Relaxed structures from a DFT study of N on Si's site near the interface of SiO2 on the polar faces of 4H-SiC

They can include metastable forms and reference structures, such as a clean host or a free molecule. Learned potentials proposed many of the starting structures, and made any amorphous part.

A periodic cell (C182H16NO126Si239, charge +3), relaxed in HSE06:
564
Lattice="10.6704 11.089 0 -11.524 11.089 0 -0.8096 0.6209 25.9901" pbc="T T T"
O -1.892 16.785 0.427
C 4.121 4.677 0.496
C 3.668 15.712 0.508
C 6.178 7.005 0.586
C -7.916 7.62 0.647
C 3.176 7.627 0.594
C 8.152 9.01 0.585
C -6.563 12.74 0.645
C 4.518 12.737 0.649
C 0.991 5.295 0.715
C -4.932 6.861 0.698
C -2.816 9.029 0.696
C 7.549 12.145 0.716
C -4.405 15.042 0.737
C 1.905 2.377 0.755
C -1.063 3.038 0.796
C -4.04 3.891 0.771
C -1.895 6.064 0.8
C 0.192 8.28 0.795
C -5.784 9.819 0.783
C 5.286 9.857 0.762
C -8.781 10.549 0.759
C 2.322 10.556 0.752
C -0.658 11.187 0.758
C 10.399 11.152 0.763
C -3.545 12.138 0.753
C 1.498 13.444 0.771
C -1.442 14.08 0.821
C 0.659 16.327 0.773
C -0.281 19.315 0.769
N -4.053 18.792 1.017
Si 2.768 5.859 1.165
Si 6.989 10.387 1.247
Si -7.871 13.995 1.233
Si 3.227 13.988 1.246
Si 2.406 16.928 1.195
Si -5.333 5.128 1.292
Si -3.231 7.318 1.345
Si -6.201 8.087 1.34
Si 4.826 8.15 1.305
Si 1.894 8.819 1.33
Si -4.055 10.317 1.278
Si 6.178 13.279 1.346
Si -2.687 15.323 1.333
Si -5.718 16.263 1.268
Si 1.478 19.894 1.345
Si 0.624 3.577 1.387
Si -2.339 4.318 1.39
Si -0.211 6.577 1.435
Si -1.108 9.485 1.37
Si -7.05 11.045 1.362
Si 4.018 11.073 1.361
Si -10.062 11.739 1.38
Si 1.044 11.733 1.385
Si -4.901 13.28 1.351
Si 0.248 14.616 1.433
Si -0.543 17.599 1.371
Si -1.566 20.533 1.363
Si -1.863 12.403 1.518
Si 9.212 12.448 1.501
C -3.753 18.514 2.177
C 2.772 5.845 3.113
C 2.35 16.922 3.132
C -3.21 7.317 3.227
C -6.207 8.072 3.217
C 4.895 8.076 3.194
C 1.916 8.799 3.218
C -4.052 10.312 3.19
C 7.042 10.307 3.173
C -7.054 11.038 3.235
C 4.042 11.039 3.237
C 6.183 13.241 3.229
C -4.912 13.254 3.226
C -7.889 13.995 3.153
C 3.212 13.984 3.168
C -2.74 15.47 3.195
C -5.756 16.226 3.17
C 5.318 16.198 3.192
C -0.664 17.627 3.217
C 1.477 19.887 3.223
C -1.535 20.583 3.243
C 0.634 3.606 3.26
C -2.346 4.353 3.259
C -0.206 6.567 3.285
C -1.087 9.515 3.251
C 1.055 11.747 3.261
C -10.051 11.755 3.252
C -1.901 12.462 3.34
C 9.185 12.466 3.33
C 0.221 14.677 3.287
C -3.621 18.407 3.447
Si 2.35 4.128 3.822
Si 4.454 6.347 3.825
Si -4.492 8.568 3.839
Si -6.209 14.471 3.838
Si 4.899 14.479 3.849
Si 1.946 15.205 3.842
Si 4.048 17.43 3.834
Si 1.106 18.149 3.834
Si 0.219 1.898 3.924
Si -0.64 4.842 3.893
Si -3.644 5.593 3.855
Si 1.506 7.069 3.85
Si -1.505 7.798 3.887
Si 6.502 8.672 3.923
Si -7.476 9.305 3.864
Si 3.596 9.319 3.866
Si 0.625 10.018 3.881
Si -2.362 10.733 3.908
Si 8.731 10.754 3.908
Si -5.342 11.514 3.859
Si 5.741 11.538 3.864
Si -8.329 12.268 3.855
Si 2.765 12.269 3.866
Si -0.196 12.963 3.941
Si -3.203 13.696 3.875
Si 7.884 13.724 3.893
Si -1.04 15.905 3.901
Si -4.083 16.543 3.92
Si 0.209 21.121 3.878
Si -1.79 18.906 3.966
C 2.353 4.126 5.725
C -3.646 5.594 5.74
C 4.466 6.345 5.718
C 1.504 7.072 5.739
C -4.5 8.565 5.731
C -7.486 9.303 5.75
C -5.346 11.509 5.743
C 5.752 11.505 5.748
C -8.333 12.263 5.749
C -3.212 13.728 5.748
C -6.203 14.475 5.729
C 4.897 14.468 5.741
C 1.931 15.21 5.737
C 4.037 17.432 5.726
C 1.066 18.153 5.723
C 0.208 1.896 5.789
C -0.645 4.847 5.765
C -1.504 7.805 5.763
C 6.588 8.575 5.765
C 3.615 9.302 5.752
C 0.629 10.025 5.769
C 8.73 10.748 5.777
C -2.366 10.75 5.778
C 2.766 12.259 5.759
C -0.214 12.979 5.8
C 7.879 13.718 5.765
C -1.068 15.934 5.762
C -4.067 16.671 5.757
C -1.915 18.888 5.791
C 0.198 21.117 5.762
Si 0.647 3.63 6.382
Si -2.361 4.362 6.375
Si 2.765 5.842 6.385
Si -0.209 6.576 6.371
Si -3.224 7.326 6.363
Si -6.203 8.067 6.374
Si 4.872 8.065 6.394
Si -9.182 8.796 6.386
Si 1.91 8.794 6.393
Si -1.079 9.525 6.402
Si -4.075 10.275 6.399
Si 7.023 10.297 6.422
Si -7.053 11.026 6.389
Si 4.043 11.027 6.397
Si 1.066 11.748 6.412
Si -10.034 11.761 6.405
Si -1.933 12.475 6.388
Si 9.161 12.489 6.391
Si -4.93 13.226 6.373
Si 6.169 13.231 6.383
Si -7.908 13.981 6.387
Si 3.201 13.977 6.396
Si 0.233 14.705 6.39
Si -2.77 15.434 6.393
Si -5.803 16.195 6.375
Si 5.315 16.2 6.365
Si 2.351 16.928 6.385
Si -0.617 17.648 6.396
Si -3.651 18.416 6.383
Si -1.499 20.635 6.419
C -2.36 4.356 8.244
C -5.365 5.112 8.239
C -0.205 6.581 8.239
C -3.23 7.333 8.231
C -1.943 12.48 8.25
C -4.936 13.217 8.246
C -2.784 15.445 8.248
C -5.792 16.202 8.24
C -0.629 17.667 8.249
C -3.656 18.421 8.235
C 0.652 3.627 8.252
C 2.766 5.841 8.273
C -6.206 8.065 8.259
C 4.889 8.063 8.269
C -9.186 8.794 8.267
C 1.913 8.796 8.274
C -1.08 9.534 8.277
C -4.079 10.281 8.28
C 7.02 10.283 8.293
C -7.057 11.021 8.277
C 4.042 11.02 8.283
C -10.039 11.758 8.285
C 1.059 11.757 8.289
C 9.156 12.478 8.254
C 6.161 13.214 8.256
C -7.903 13.974 8.276
C 3.195 13.973 8.283
C 0.226 14.716 8.255
C 2.338 16.932 8.272
C -1.507 20.624 8.284
Si -1.929 6.115 8.824
Si -4.528 14.943 8.838
Si 6.571 14.948 8.838
Si -2.353 17.201 8.833
Si -1.051 3.107 8.851
Si 1.057 5.345 8.912
Si -4.927 6.832 8.89
Si -7.901 7.566 8.918
Si 3.188 7.564 8.924
Si 0.202 8.299 8.902
Si -2.796 9.045 8.903
Si -5.784 9.784 8.924
Si 5.311 9.786 8.932
Si -8.759 10.522 8.915
Si 2.337 10.521 8.919
Si -11.754 11.271 8.915
Si -0.659 11.263 8.908
Si -3.645 12.005 8.916
Si 7.454 12.013 8.927
Si -6.636 12.74 8.94
Si 4.463 12.741 8.946
Si -9.608 13.49 8.926
Si 1.492 13.487 8.929
Si -1.473 14.189 8.855
Si -7.489 15.695 8.923
Si 3.615 15.697 8.92
Si 0.638 16.43 8.92
Si -5.358 17.919 8.898
Si -0.219 19.39 8.908
Si -3.222 20.139 8.914
C -1.041 3.092 10.704
C -1.932 6.12 10.666
C -1.468 14.181 10.705
C -4.539 14.936 10.679
C 6.558 14.936 10.681
C -2.359 17.209 10.67
C 1.055 5.341 10.814
C -4.929 6.831 10.779
C -7.902 7.567 10.815
C 3.195 7.566 10.818
C 0.196 8.294 10.784
C -2.8 9.045 10.79
C -5.787 9.784 10.82
C 5.311 9.783 10.825
C -8.767 10.523 10.796
C 2.33 10.523 10.798
C -11.763 11.274 10.797
C -0.667 11.274 10.791
C -3.645 12.012 10.818
C 7.454 12.012 10.826
C -9.613 13.497 10.825
C 1.484 13.499 10.824
C -7.483 15.696 10.82
C 3.614 15.698 10.818
C 0.628 16.43 10.816
C -5.355 17.918 10.782
C -0.23 19.383 10.787
C -3.227 20.133 10.797
C -6.641 12.738 10.861
C 4.456 12.739 10.865
Si -2.362 4.354 11.091
Si -2.789 15.441 11.094
Si -5.323 5.094 11.389
Si -0.256 6.56 11.396
Si -3.213 7.299 11.387
Si -9.197 8.799 11.42
Si 1.897 8.798 11.418
Si -1.083 9.542 11.392
Si -4.076 10.279 11.439
Si 7.02 10.282 11.447
Si -10.049 11.764 11.411
Si 1.046 11.764 11.405
Si -5.751 16.179 11.391
Si -0.681 17.649 11.4
Si -3.641 18.387 11.394
Si -1.508 20.631 11.399
Si -1.508 1.427 11.46
Si 0.605 3.62 11.459
Si 2.765 5.841 11.456
Si -6.194 8.06 11.466
Si 4.901 8.06 11.469
Si -7.074 10.997 11.483
Si 4.022 10.998 11.483
Si -1.937 12.513 11.453
Si -4.917 13.252 11.452
Si 6.18 13.255 11.456
Si -7.922 13.987 11.505
Si 3.176 13.991 11.502
Si 0.18 14.71 11.458
Si 2.341 16.932 11.455
C -2.358 4.336 12.811
C -2.786 15.426 12.812
C -5.28 5.082 13.264
C -0.286 6.53 13.291
C -3.197 7.268 13.276
C -9.221 8.795 13.288
C 1.875 8.795 13.286
C -1.083 9.557 13.255
C -4.079 10.28 13.321
C 7.015 10.281 13.331
C -10.05 11.764 13.264
C 1.047 11.767 13.255
C -5.708 16.168 13.265
C -0.714 17.619 13.293
C -3.625 18.356 13.281
C -1.511 20.645 13.261
C -1.516 1.451 13.427
C 0.562 3.623 13.405
C 2.783 5.857 13.353
C -6.18 8.055 13.403
C 4.917 8.054 13.402
C -7.081 10.98 13.402
C 4.016 10.979 13.397
C -1.944 12.541 13.418
C -4.905 13.267 13.377
C 6.192 13.268 13.38
C 0.135 14.715 13.4
C 2.356 16.947 13.353
C -7.944 14.007 13.463
C 3.154 14.012 13.456
Si -0.905 4.791 13.841
Si -3.459 5.436 13.788
Si -1.503 7.814 13.841
Si -1.332 15.88 13.842
Si -3.888 16.523 13.791
Si -1.93 18.902 13.846
Si -2.743 2.882 13.873
Si -6.544 6.298 13.92
Si 4.553 6.296 13.921
Si 1.419 7.071 13.891
Si -10.483 10.043 13.882
Si 0.614 10.046 13.876
Si -2.37 10.774 13.922
Si 8.726 10.774 13.932
Si -3.17 13.968 13.87
Si 0.993 18.16 13.892
Si 0.222 1.87 13.995
Si 2.242 4.195 14.04
Si -4.434 8.526 13.957
Si 6.661 8.526 13.962
Si -7.546 9.214 14.036
Si 3.55 9.214 14.03
Si -5.357 11.518 13.964
Si 5.734 11.523 13.97
Si -8.369 12.232 13.973
Si 2.73 12.237 13.956
Si -0.207 12.963 13.981
Si -6.178 14.502 13.961
Si 4.919 14.506 13.96
Si 1.815 15.286 14.04
C -2.378 4.408 15.127
C -2.805 15.493 15.128
H 1.258 7.142 15.337
H 0.83 18.232 15.338
O -6.318 6.16 15.546
O 4.79 6.16 15.547
O -1.559 7.947 15.468
O -10.44 10.204 15.524
O 0.661 10.22 15.517
O -1.989 19.03 15.474
O -4.105 8.563 15.583
O 6.988 8.561 15.59
O 3.315 8.933 15.642
O -2.363 10.515 15.55
O 8.733 10.508 15.559
O -5.471 11.539 15.577
O 5.6 11.551 15.582
O -8.59 12.103 15.602
O 2.515 12.12 15.582
O -0.011 12.754 15.637
O -6.015 14.719 15.588
O 5.076 14.723 15.587
O 0.415 1.648 15.653
O 1.978 4.486 15.651
O -7.789 8.942 15.65
O 1.548 15.575 15.652
Si -2.61 9.006 16.119
Si -3.04 20.088 16.127
H -2.396 4.451 16.212
Si -10.017 11.617 16.227
Si 1.087 11.641 16.203
H -2.822 15.534 16.213
Si -6.352 16.001 16.518
Si 4.738 16.003 16.519
H -0.733 1.759 17.075
Si 2.383 5.134 17.089
O 2.424 6.748 17.084
Si -8.045 8.249 17.111
Si 3.048 8.248 17.103
Si -5.314 11.843 17.142
Si 5.733 11.876 17.146
H -1.138 12.883 17.084
Si 1.952 16.227 17.089
O 2.005 17.839 17.077
O -4.09 12.879 17.314
O 6.974 12.89 17.321
O -7.663 15.656 17.395
O 3.429 15.653 17.399
O -4.852 5.288 17.652
O -2.35 8.954 17.686
O -6.648 12.545 17.75
O 4.404 12.613 17.734
O -5.276 16.363 17.661
O -2.784 20.027 17.696
O -6.592 8.205 17.799
O 4.495 8.203 17.804
O -9.932 11.46 17.832
O 1.197 11.514 17.803
O -1.124 1.543 17.93
O -5.036 10.411 17.855
O 5.995 10.445 17.872
O -1.52 12.663 17.942
O 2.038 9.104 18.034
O -9.059 9.077 18.068
O 1.489 4.584 18.32
O 1.046 15.706 18.326
Si -2.937 13.253 18.379
Si 8.145 13.261 18.365
O -2.402 3.789 18.499
Si -5.531 9.077 18.63
Si 5.533 9.094 18.64
O -2.839 14.871 18.551
O -2.158 6.484 18.685
O -2.614 17.571 18.748
Si -2.723 7.985 18.918
Si 1.435 10.326 18.902
Si -3.174 19.081 18.941
O -4.333 8.069 19.021
O 6.742 8.101 19.039
Si -9.653 10.294 18.953
Si -6.996 13.3 19.142
Si 4.082 13.362 19.141
Si -5.236 5.065 19.249
Si -5.691 16.128 19.25
O -8.562 13.674 19.261
O 2.536 13.783 19.354
O -6.082 14.576 19.424
O 5.037 14.604 19.433
Si -2.419 5.085 19.468
Si -2.879 16.166 19.521
Si 1.864 3.695 19.633
O 0.029 10.02 19.623
H -6.284 5.965 19.722
Si 1.392 14.866 19.677
H -6.744 17.029 19.709
O -0.356 21.064 19.75
O -3.374 12.522 19.759
O 7.716 12.568 19.767
O -6.225 9.566 19.992
O 4.827 9.572 20.003
O -3.887 5.254 20.125
O 2.461 10.678 20.125
O 0.506 3.003 20.183
O -8.598 10.642 20.154
O 0.048 14.125 20.2
O -4.36 16.327 20.153
O -2.071 8.578 20.259
O -6.593 12.255 20.299
O 4.496 12.275 20.255
O -2.53 19.689 20.28
O -1.327 4.861 20.634
Si 4.001 10.795 20.626
Si -7.055 10.76 20.66
O -1.81 15.94 20.714
Si -1.028 9.68 20.79
O 2.427 4.633 20.866
O 1.838 15.87 20.91
Si -1.492 20.772 20.856
Si -0.536 3.604 21.275
O -1.87 10.96 21.308
O 9.201 10.993 21.319
Si -2.884 12.221 21.255
Si 8.215 12.278 21.259
Si -1.005 14.666 21.312
O -1.584 2.474 21.738
O 1.066 6.692 21.742
O -2.045 13.525 21.743
O -0.237 9.014 22.044
O 0.273 17.719 22.004
Si 1.644 5.232 22.149
O -6.616 10.666 22.224
O 4.419 10.745 22.195
O -4.201 11.989 22.19
O 6.884 12.053 22.19
O -0.857 20.096 22.201
Si 1.073 16.33 22.266
O 0.396 4.221 22.478
O -0.099 15.222 22.565
Si 0.199 7.635 22.724
Si -5.495 11.504 23.045
Si 5.572 11.544 23.001
Si -0.431 18.774 22.986
O -1.112 6.794 23.207
O 2.529 5.485 23.497
O 2.04 16.599 23.548
O -6.294 12.652 23.835
O -1.784 18.132 23.758
O 4.827 12.637 23.906
O 1.157 7.921 24.015
O -2.258 4.469 24.128
O 6.106 10.53 24.148
O 3.948 8.208 24.199
O -7.378 14.794 24.242
O 3.675 14.792 24.206
O 0.652 19.067 24.154
O -1.298 2.048 24.34
O -6.035 5.992 24.304
O -7.18 8.167 24.281
O -4.424 8.246 24.289
O 2.388 10.13 24.332
O -2.397 10.4 24.342
O -4.948 10.649 24.297
O 0 11.267 24.33
O -1.763 13.153 24.327
O -2.81 15.659 24.323
O -6.437 17.085 24.28
O -4.726 19.229 24.266
O -2.826 21.493 24.331
O -8.691 10.125 24.352
O -11.092 11.226 24.351
O -8.896 12.684 24.392
O 2.203 12.681 24.378
Si -1.49 5.885 24.473
Si -7.842 16.265 24.578
Si 3.239 16.266 24.593
Si 5.332 7.531 24.687
Si 2.443 8.572 24.72
Si 7.308 9.66 24.696
Si -7.431 13.292 24.744
Si -5.782 7.511 24.816
Si -8.656 8.573 24.79
Si -3.789 9.678 24.828
Si 3.652 13.305 24.754
Si -1.95 16.943 24.822
Si -9.587 11.323 24.905
Si 1.499 11.332 24.897
Si -1.465 11.639 24.879
Si 9.643 11.64 24.883
Si -2.277 3.131 25.057
Si -2.726 14.19 25.097
O -0.084 5.664 25.299
O 7.055 13.212 25.34
O -2.522 6.774 25.361
O -4.073 13.238 25.369
O -0.439 16.674 25.361
H -5.23 15.609 25.634
H 1.01 3.012 25.652
H -4.826 4.507 25.666
H -0.641 8.853 25.691
H -6.615 10.447 25.681
H 4.441 10.495 25.659
H 0.591 14.091 25.669
H -1.066 19.948 25.666
